Relaxed structures from a DFT study of Re at the coincidence interface of Ru(0001) with O-terminated α-quartz SiO2(0001)

They can include metastable forms and reference structures, such as a clean host or a free molecule. Learned potentials proposed many of the starting structures, and made any amorphous part.

A periodic cell (O48ReRu90Si20), relaxed in r2SCAN with the first 25 atoms held:
159
Lattice="9.4652 2.342 0 -6.7608 7.0261 0 0.3336 -0.0335 25.4261" pbc="T T T"
Si 2.09 1.326 21.896
Si 6.592 3.058 21.914
Si 3.557 6.033 21.892
Si -1.089 5.077 21.99
O 6.552 4.449 22.728
O 3.452 4.636 22.679
O 1.813 2.608 22.83
O -4.709 7.048 22.891
O 6.249 1.89 23.028
O -1.665 6.231 23.013
O 3.222 7.204 22.991
O -0.812 3.856 23.058
Ru -3.401 7.061 24.588
Ru -0.599 7.055 24.646
Ru 7.449 2.318 24.739
Ru -0.624 2.4 24.715
Ru 2.076 2.408 24.726
Ru 4.856 2.367 24.683
Ru -1.95 4.682 24.677
Ru 0.694 4.678 24.705
Ru 3.458 4.68 24.659
Ru 6.185 4.686 24.655
Ru 2.101 7.044 24.679
Ru -5.979 7.071 24.673
Ru 4.692 7.06 24.674
Ru 1.764 0.833 1.289
Ru -2.318 3.179 1.301
Ru 0.402 3.176 1.325
Ru 3.116 3.179 1.305
Ru 5.807 3.202 1.317
Ru 8.523 3.176 1.296
Ru -3.661 5.539 1.264
Ru -0.96 5.542 1.287
Ru 1.752 5.52 1.279
Ru 4.462 5.525 1.28
Ru -2.3 7.858 1.277
Ru 0.399 7.863 1.329
Ru 3.087 7.871 1.31
Ru -0.954 2.404 3.445
Ru 1.764 2.403 3.432
Ru 4.455 2.403 3.434
Ru 7.168 2.413 3.445
Ru 3.108 4.748 3.437
Ru -2.315 4.75 3.419
Ru 0.408 4.754 3.429
Ru 5.798 4.756 3.433
Ru -6.357 7.096 3.438
Ru -3.649 7.088 3.432
Ru -0.954 7.092 3.438
Ru 1.753 7.081 3.436
Ru 4.462 7.087 3.427
Ru 1.761 0.843 5.576
Ru -2.304 3.189 5.566
Ru 0.407 3.188 5.572
Ru 3.112 3.19 5.571
Ru 5.808 3.187 5.586
Ru 8.519 3.186 5.567
Ru -3.656 5.532 5.573
Ru -0.951 5.53 5.574
Ru 1.757 5.528 5.572
Ru 4.459 5.533 5.577
Ru -2.3 7.871 5.569
Ru 0.401 7.87 5.573
Ru 3.109 7.87 5.585
Ru 0.417 0.072 7.709
Ru -0.947 2.41 7.701
Ru 1.762 2.4 7.705
Ru 4.471 2.405 7.724
Ru 7.162 2.411 7.704
Ru 5.808 4.743 7.711
Ru -2.293 4.75 7.7
Ru 0.401 4.752 7.704
Ru 3.118 4.752 7.719
Ru -3.644 7.091 7.717
Ru -0.957 7.097 7.72
Ru 1.751 7.092 7.707
Ru 4.469 7.085 7.718
Ru -2.297 3.178 9.823
Ru 0.399 3.17 9.82
Ru 8.52 3.199 9.82
Ru 1.771 5.524 9.828
Ru 3.111 7.858 9.818
Ru 1.797 0.83 9.867
Ru 3.132 3.203 9.851
Ru 5.815 3.171 9.881
Ru -3.634 5.547 9.852
Ru 4.453 5.514 9.869
Ru -0.958 5.566 9.873
Ru -2.301 7.867 9.887
Ru 0.367 7.867 9.869
Ru 0.449 4.72 11.816
Ru -6.397 7.055 11.815
Ru 1.731 7.096 11.841
Ru 4.474 7.146 11.85
Ru -0.919 2.416 11.876
Ru 1.764 2.416 11.857
Ru 7.262 2.436 11.897
Ru 4.465 2.494 11.934
Ru -2.3 4.672 11.877
Ru 3.033 4.738 11.942
Ru 5.836 4.797 11.906
Ru -3.693 6.982 12.046
Re -0.818 7.033 12.048
O -2.179 7.905 13.39
O 8.827 2.144 13.578
O -3.052 3.641 13.571
O 1.514 4.649 13.59
O 3.718 3.182 13.749
O -4.556 5.767 13.704
O -0.803 2.384 13.838
O 0.285 6.957 13.754
Si -0.37 1.042 14.614
Si 4.427 2.044 14.637
Si -3.755 4.669 14.619
Si 0.979 5.775 14.645
O 1.172 1.239 15.076
O 5.858 2.567 15.146
O -2.61 5.389 15.502
O 2.187 6.446 15.471
O 4.766 6.154 15.606
O -0.018 5.059 15.682
O 3.606 1.457 15.883
O 8.305 2.989 15.969
Si 2.075 1.284 16.408
Si 6.827 2.576 16.444
Si -1.401 4.966 16.493
Si 3.403 6.052 16.454
O 3.202 4.552 17.012
O -1.595 3.468 17.05
O 0.002 8.125 17.077
O -4.825 6.94 17.226
O 1.678 2.5 17.401
O 6.407 3.667 17.561
O -1.382 5.984 17.742
O 3.436 7.029 17.727
Si 2.369 3.756 18.15
Si 7.197 4.922 18.223
Si -0.734 7.352 18.291
Si -5.504 6.054 18.392
O 4.839 1.205 18.908
O 1.245 4.687 18.855
O 6.091 5.791 19
O 2.659 9.092 19.041
O -1.126 2.096 19.26
O 3.346 3.285 19.331
O 0.376 7.072 19.425
O -4.36 5.798 19.511
Si 4.314 2.221 20.04
Si 1.162 5.805 20.031
Si -0.423 0.896 20.086
Si -3.568 4.547 20.164
O 2.628 6.189 20.569
O 0.964 1.368 20.74
O 5.536 3.029 20.7
O -2.117 4.929 20.764
O 3.536 1.382 21.175
O 8.048 2.743 21.261
O 0.355 5.332 21.344
O 5.056 6.309 21.388

A periodic cell (O48ReRu90Si20), relaxed in r2SCAN with the first 25 atoms held:
159
Lattice="9.4652 2.342 0 -6.7608 7.0261 0 0.3336 -0.0335 25.4261" pbc="T T T"
Si 2.09 1.326 21.896
Si 6.592 3.058 21.914
Si 3.557 6.033 21.892
Si -1.089 5.077 21.99
O 6.552 4.449 22.728
O 3.452 4.636 22.679
O 1.813 2.608 22.83
O -4.709 7.048 22.891
O 6.249 1.89 23.028
O -1.665 6.231 23.013
O 3.222 7.204 22.991
O -0.812 3.856 23.058
Ru -3.401 7.061 24.588
Ru -0.599 7.055 24.646
Ru 7.449 2.318 24.739
Ru -0.624 2.4 24.715
Ru 2.076 2.408 24.726
Ru 4.856 2.367 24.683
Ru -1.95 4.682 24.677
Ru 0.694 4.678 24.705
Ru 3.458 4.68 24.659
Ru 6.185 4.686 24.655
Ru 2.101 7.044 24.679
Ru -5.979 7.071 24.673
Ru 4.692 7.06 24.674
Ru 1.762 0.833 1.289
Ru -2.319 3.178 1.302
Ru 0.399 3.175 1.325
Ru 3.114 3.18 1.305
Ru 5.804 3.201 1.317
Ru 8.521 3.177 1.297
Ru -3.663 5.539 1.264
Ru -0.963 5.542 1.286
Ru 1.751 5.519 1.279
Ru 4.46 5.525 1.28
Ru -2.303 7.858 1.278
Ru 0.398 7.863 1.328
Ru 3.085 7.871 1.31
Ru -0.958 2.402 3.449
Ru 1.759 2.403 3.433
Ru 4.449 2.403 3.433
Ru 7.164 2.413 3.446
Ru 3.103 4.748 3.437
Ru -2.319 4.75 3.42
Ru 0.402 4.753 3.427
Ru 5.795 4.755 3.434
Ru -6.361 7.097 3.438
Ru -3.654 7.089 3.431
Ru -0.958 7.091 3.434
Ru 1.748 7.081 3.434
Ru 4.458 7.086 3.426
Ru 1.756 0.842 5.577
Ru -2.311 3.187 5.568
Ru 0.399 3.187 5.573
Ru 3.106 3.188 5.572
Ru 5.802 3.185 5.583
Ru 8.512 3.183 5.571
Ru -3.663 5.532 5.57
Ru -0.957 5.529 5.571
Ru 1.75 5.528 5.574
Ru 4.452 5.532 5.573
Ru -2.308 7.869 5.571
Ru 0.394 7.868 5.57
Ru 3.104 7.868 5.582
Ru 0.415 0.07 7.706
Ru -0.958 2.405 7.703
Ru 1.752 2.394 7.7
Ru 4.46 2.397 7.728
Ru 7.148 2.409 7.708
Ru 3.108 4.749 7.718
Ru 5.796 4.732 7.706
Ru -2.297 4.753 7.702
Ru 0.385 4.755 7.701
Ru -3.651 7.096 7.723
Ru -0.969 7.096 7.715
Ru 1.745 7.096 7.706
Ru 4.46 7.08 7.715
Ru -2.309 3.171 9.822
Ru 0.38 3.168 9.816
Ru 8.51 3.203 9.829
Ru 1.763 5.529 9.826
Ru 0.373 7.862 9.847
Ru 3.104 7.855 9.812
Ru 1.787 0.828 9.868
Ru 3.119 3.199 9.851
Ru 5.797 3.169 9.888
Ru -3.652 5.545 9.854
Ru 4.441 5.512 9.865
Ru -0.966 5.556 9.858
Ru -2.315 7.862 9.906
Ru 0.419 4.713 11.813
Ru -6.402 7.049 11.824
Ru 1.702 7.101 11.844
Re -0.936 2.41 11.903
Ru 1.731 2.403 11.855
Ru 7.233 2.431 11.894
Ru -2.298 4.659 11.874
Ru 3.011 4.725 11.935
Ru 5.822 4.795 11.91
Ru 4.453 7.137 11.854
Ru 4.438 2.529 11.952
Ru -0.857 7.04 12.014
Ru -3.734 6.989 12.055
O -2.24 7.967 13.383
O -3.027 3.647 13.586
O 1.519 4.53 13.584
O 2.167 9.135 13.624
O -4.553 5.754 13.711
O 0.459 6.919 13.656
O -0.815 2.32 13.815
O 3.894 3.316 13.793
Si -0.308 1.006 14.641
Si 4.483 2.084 14.643
Si -3.731 4.678 14.627
Si 1.039 5.722 14.602
O 1.219 1.312 15.075
O 5.96 2.485 15.141
O 2.253 6.362 15.44
O -2.593 5.428 15.497
O -0.012 5.089 15.641
O 4.829 6.153 15.64
O 3.643 1.539 15.9
O 8.374 2.993 16.004
Si 2.115 1.342 16.417
Si 6.889 2.57 16.461
Si -1.379 5.002 16.48
Si 3.453 6.045 16.462
O -1.57 3.503 17.042
O 3.276 4.567 17.077
O 0.079 8.143 17.142
O -4.798 6.992 17.227
O 1.689 2.549 17.405
O 6.435 3.695 17.53
O -1.353 6.017 17.731
O 3.44 7.08 17.69
Si -2.25 2.607 18.206
Si 2.383 3.788 18.178
Si -0.723 7.378 18.314
Si -5.491 6.089 18.376
O 1.249 4.735 18.842
O 4.83 1.238 18.889
O 6.1 5.809 18.983
O 2.668 9.117 19.028
O -1.118 2.118 19.253
O 3.312 3.292 19.387
O -4.355 5.81 19.499
O 0.339 7.091 19.491
Si 1.155 5.821 20.047
Si -0.421 0.913 20.079
Si 4.306 2.224 20.051
Si -3.568 4.557 20.154
O 2.623 6.204 20.574
O 0.965 1.377 20.74
O 5.532 3.029 20.704
O -2.118 4.936 20.762
O 3.541 1.365 21.18
O 8.046 2.754 21.25
O 0.363 5.309 21.353
O 5.052 6.309 21.372

A periodic cell (O48ReRu90Si20), relaxed in r2SCAN with the first 25 atoms held:
159
Lattice="9.4652 2.342 0 -6.7608 7.0261 0 0.3336 -0.0335 25.4261" pbc="T T T"
Si 2.09 1.326 21.896
Si 6.592 3.058 21.914
Si 3.557 6.033 21.892
Si -1.089 5.077 21.99
O 6.552 4.449 22.728
O 3.452 4.636 22.679
O 1.813 2.608 22.83
O -4.709 7.048 22.891
O 6.249 1.89 23.028
O -1.665 6.231 23.013
O 3.222 7.204 22.991
O -0.812 3.856 23.058
Ru -3.401 7.061 24.588
Ru -0.599 7.055 24.646
Ru 7.449 2.318 24.739
Ru -0.624 2.4 24.715
Ru 2.076 2.408 24.726
Ru 4.856 2.367 24.683
Ru -1.95 4.682 24.677
Ru 0.694 4.678 24.705
Ru 3.458 4.68 24.659
Ru 6.185 4.686 24.655
Ru 2.101 7.044 24.679
Ru -5.979 7.071 24.673
Ru 4.692 7.06 24.674
Ru 1.761 0.834 1.29
Ru -2.32 3.18 1.302
Ru 0.4 3.177 1.326
Ru 3.114 3.18 1.306
Ru 5.803 3.203 1.317
Ru 8.52 3.177 1.296
Ru -3.664 5.541 1.264
Ru -0.963 5.543 1.286
Ru 1.75 5.521 1.279
Ru 4.459 5.526 1.28
Ru -2.303 7.86 1.278
Ru 0.397 7.864 1.329
Ru 3.085 7.873 1.311
Ru -0.96 2.406 3.448
Ru 1.758 2.407 3.433
Ru 4.449 2.406 3.436
Ru 7.162 2.416 3.445
Ru -2.321 4.753 3.42
Ru 0.401 4.757 3.428
Ru 3.101 4.751 3.44
Ru 5.793 4.76 3.434
Ru -6.363 7.1 3.439
Ru -3.655 7.093 3.433
Ru -0.959 7.094 3.434
Ru 1.747 7.085 3.435
Ru 4.457 7.09 3.428
Ru 1.753 0.846 5.579
Ru -2.315 3.193 5.567
Ru 0.396 3.193 5.574
Ru 3.105 3.193 5.574
Ru 5.8 3.192 5.584
Ru 8.511 3.188 5.567
Ru -3.664 5.536 5.57
Ru -0.959 5.535 5.573
Ru 1.748 5.531 5.572
Ru 4.452 5.539 5.575
Ru -2.31 7.875 5.567
Ru 0.392 7.874 5.571
Ru 3.101 7.874 5.583
Ru 0.4 0.079 7.71
Ru -0.966 2.407 7.7
Ru 1.748 2.407 7.7
Ru 4.46 2.399 7.728
Ru 7.152 2.416 7.712
Ru 5.795 4.744 7.714
Ru -2.306 4.752 7.706
Ru 0.388 4.763 7.703
Ru 3.105 4.761 7.719
Ru -3.647 7.102 7.719
Ru -0.97 7.107 7.715
Ru 1.74 7.102 7.709
Ru 4.457 7.093 7.719
Ru -2.317 3.177 9.831
Ru 0.379 3.18 9.813
Ru 3.116 3.204 9.85
Ru 8.503 3.205 9.831
Ru 1.76 5.539 9.827
Ru 3.097 7.869 9.817
Ru 1.783 0.839 9.87
Ru 5.791 3.175 9.896
Ru 4.439 5.529 9.866
Ru -3.653 5.557 9.863
Ru -0.971 5.565 9.856
Ru -2.318 7.868 9.898
Ru 0.369 7.873 9.856
Ru 0.343 0.045 11.836
Re 1.717 2.431 11.821
Ru 0.422 4.726 11.806
Ru -0.927 2.415 11.894
Ru 7.249 2.434 11.903
Ru -2.312 4.659 11.868
Ru 3.018 4.738 11.925
Ru 5.798 4.81 11.909
Ru 1.692 7.091 11.852
Ru 4.442 7.159 11.861
Ru 4.419 2.519 11.969
Ru -0.867 7.068 12.008
Ru -3.737 7.021 12.082
O -2.232 7.959 13.404
O 8.867 2.157 13.609
O -3.052 3.651 13.56
O 1.534 4.446 13.581
O 0.481 6.849 13.642
O -4.544 5.769 13.722
O 3.958 3.327 13.822
O -0.831 2.389 13.869
Si -0.329 1.063 14.631
Si -3.711 4.688 14.627
Si 1.074 5.658 14.592
Si 4.51 2.076 14.667
O 1.225 1.297 15.053
O 5.993 2.438 15.163
O 2.309 6.314 15.387
O -2.535 5.423 15.457
O 0.041 5.064 15.669
O 4.875 6.175 15.671
O 3.646 1.535 15.907
O 8.401 2.994 16.015
Si 2.108 1.34 16.402
Si 6.925 2.56 16.478
Si -1.348 4.994 16.473
Si 3.478 6.04 16.457
O -1.566 3.506 17.049
O 3.301 4.566 17.085
O -4.802 6.997 17.225
O 0.126 8.142 17.176
O 1.688 2.557 17.383
O 6.447 3.691 17.532
O -1.341 6.023 17.713
O 3.418 7.088 17.673
Si -2.246 2.607 18.209
Si 2.389 3.784 18.169
Si -0.712 7.374 18.32
Si -5.498 6.089 18.366
O 1.257 4.734 18.835
O 4.838 1.235 18.887
O 6.101 5.802 18.988
O 2.665 9.116 19.03
O -1.114 2.121 19.258
O 3.306 3.278 19.383
O -4.361 5.801 19.488
O 0.327 7.076 19.513
Si 4.307 2.217 20.049
Si 1.156 5.808 20.05
Si -0.421 0.913 20.08
Si -3.569 4.556 20.152
O 2.624 6.198 20.575
O 0.965 1.375 20.742
O 5.529 3.027 20.706
O -2.121 4.942 20.763
O 3.541 1.361 21.179
O 8.046 2.754 21.251
O 0.368 5.288 21.355
O 5.052 6.313 21.374
